Task: estimate the r2SCAN meta-GGA result for zinc metavanadate (ZnV2O6) (Cmce, orthorhombic).
Answer: formation enthalpy -2.3 eV/atom

Q: What does r2SCAN meta-GGA give for NiIr3Si4 (P21/m, monoclinic)?
A: The shear modulus is 99 GPa and the E is 258 GPa.

Task: estimate the r2SCAN meta-GGA result for Sr4Zn2TaSbO10F2 (Cm, monoclinic).
Answer: average volume per atom 13 A^3/atom

Q: What does HSE06 hybrid DFT give for sodalite-type zinc oxide?
A: The formation enthalpy is -1.5 eV/atom.
As measured, ZnO (P63mc) has a formation enthalpy of -1.8 eV/atom (298 K).

Q: What does DFT (PBEsol) give for quartz (silica) (P3221, trigonal)?
A: The incompressibility is 32 GPa.
Measurements on it find a bulk modulus of 39 GPa (α-quartz).

Q: What does r2SCAN meta-GGA give for the (131) surface plane of Ta3NbSi2 (Fmm2, orthorhombic)?
A: The γ_surf is 2.7 J/m2.

Q: What does r2SCAN meta-GGA give for Cu3Cd2Si (P4132, cubic)?
A: The magnetization M is 0.0 μB/atom.

Q: What does r²SCAN+D4 give for Rh2TiTe6 (P-3m1)?
A: The magnetization M is 0.0 μB/atom.

Q: What does r2SCAN meta-GGA give for the (110) surface plane of CrNb4S4 (I4/m, tetragonal)?
A: The γ_surf is 0.8 J/m2.

Task: estimate the the study of a defect (r²SCAN, against HSE06's band edges) result for a Ge-for-As substitution in BeAlAsTe (Pca21, orthorhombic).
Answer: ΔH_f of the defect at E_F = E_VBM + E_g/2 in its most favorable growth limit 0.46 eV

Task: estimate the r2SCAN meta-GGA result for the (111) surface plane of Ba2GaSbO6 (Fm-3m, cubic).
Answer: γ_surf 1.3 J/m2

Q: What does r²SCAN+U give for AuTa16Mo7O48 (P-1, triclinic)?
A: The calculated bandgap is 0.2 eV.

Task: estimate the r2SCAN meta-GGA result for V9Te8 (Pm, monoclinic).
Answer: calculated bandgap 0.0 eV

Task: estimate the r2SCAN meta-GGA result for the (041) surface plane of Sc3Ti2Ge3 (Cmcm, orthorhombic).
Answer: γ_surf 1.4 J/m2

Q: What does r2SCAN meta-GGA give for Ca3Y2Si3O12 (I41/acd, tetragonal)?
A: The magnetization M is 0.0 μB/atom.

Q: What does r²SCAN+rVV10 give for RbLiSi10O21 (P2/c, monoclinic)?
A: The formation enthalpy is -3.0 eV/atom.